formula & symmetry & case & theory & result \\
\hline
CsTlAs$_2$F$_{12}$ & P$\bar{1}$ & (001) in-plane biaxial strain of -3.6% & PBE & maximum first-shell Tl–neighbour separation r$_{max}$ 3.201 angstrom; strain along the (001) plane normal 3.537 % \\
TlCu$_2$TaS$_4$ & Ama2 & (001) in-plane biaxial strain of +1.2% & PBEsol & maximum first-shell Tl–neighbour separation r$_{max}$ 3.083 angstrom; strain along the (001) plane normal -0.075 % \\
LiTl$_2$Bi$_3$Se$_6$ & C2/m & (010) in-plane biaxial strain of +0.75% & PBE & maximum first-shell Tl–neighbour separation r$_{max}$ 3.268 angstrom; strain along the (010) plane normal -0.455 % \\
TlGaPAs & Pmm2 & (001) in-plane biaxial strain of +0.75% & PBEsol & maximum first-shell Tl–neighbour separation r$_{max}$ 2.655 angstrom; strain along the (001) plane normal -0.778 % \\